{"formula": "Hf2Ta5MoC6", "sg": "P1", "case": "neutral Ta vacancy (site 4 of 5), 28-atom cell", "xc": "r²SCAN+SOC", "DOS near E_F (about ±0.4 eV) [states/eV per atom]": 0.307}
{"formula": "MoB3", "sg": "R-3m", "case": "Ga_{B}, 1 out of 24", "xc": "r²SCAN", "DOS near E_F (about ±0.4 eV) [states/eV per atom]": 0.132}
{"formula": "Pu4Bi3Sb", "sg": "Pm-3m", "xc": "HSE06", "DOS near E_F (about ±0.4 eV) [states/eV per atom]": 1.117, "spin polarisation near the Fermi level [%]": 84.40, "maximum local spin moment [μ_B]": 5.122}
{"formula": "TaMoS2Se2", "sg": "P3m1", "case": "P substituting for Se (site 1 of 4), 1 in 12", "xc": "rVV10", "DOS near E_F (about ±0.4 eV) [states/eV per atom]": 0.497}
{"formula": "AlFe2Ba3O9", "sg": "P-3m1", "xc": "r²SCAN+rVV10", "DOS near E_F (about ±0.4 eV) [states/eV per atom]": 0.246, "spin polarisation near the Fermi level [%]": 30.69, "maximum local spin moment [μ_B]": 3.054}
{"formula": "MgFeCr4O8", "sg": "Imm2", "xc": "rMS-RPBEl", "DOS near E_F (about ±0.4 eV) [states/eV per atom]": 0.200, "spin polarisation near the Fermi level [%]": -100, "maximum local spin moment [μ_B]": 3.502}
{"formula": "Y3CTe", "sg": "Cmcm", "case": "Gd_{Y} (14-fold site), 1 out of 18", "xc": "r²SCAN", "remark": "doubtful: the cells may be in different spin or electronic states, so their differences needn't come from the stated change", "DOS near E_F (about ±0.4 eV) [states/eV per atom]": 0.570}
{"formula": "Cu3AgSr2Sb4", "sg": "P-4m2", "xc": "r²SCAN+SOC", "DOS near E_F (about ±0.4 eV) [states/eV per atom]": 0.300}
{"formula": "Pd5Au6", "sg": "C2/m", "case": "Pt substituting for Pd (next to 6 Au and 6 Pd), 1 in 15", "xc": "HSE12", "DOS near E_F (about ±0.4 eV) [states/eV per atom]": 0.335}
{"formula": "Au5Sn", "sg": "R32", "case": "Pd substituting for Sn, 1 in 4", "xc": "HSE06", "remark": "doubtful", "DOS near E_F (about ±0.4 eV) [states/eV per atom]": 0.307}
{"formula": "TiS", "sg": "P63/mmc", "case": "Pt substituting for Ti, 1 in 18", "xc": "r²SCAN+rVV10", "DOS near E_F (about ±0.4 eV) [states/eV per atom]": 0.641}
{"formula": "AmSb", "sg": "R-3m", "case": "La_{Am}, 1 out of 14", "xc": "mBEEF", "DOS near E_F (about ±0.4 eV) [states/eV per atom]": 1.896, "spin polarisation near the Fermi level [%]": 6.63, "net magnetic moment of the simulation cell (spin only) [μ_B]": 6.284, "maximum local spin moment [μ_B]": 6.643}